Computed values

HfO2 [Pca21], Ir on Hf's site / DD-RSH-CAM / d_NN(Ir–O) at q = 0 1.96 angstrom / off-center distance of the Ir dopant, charge state 0 0.28 angstrom / d_NN(Ir–O) at q = -1 2.02 angstrom / off-center distance of the Ir dopant, charge state -1 0.37 angstrom / d_NN(Ir–O) at q = -3 1.99 angstrom / off-center distance of the Ir dopant, charge state -3 1.02 angstrom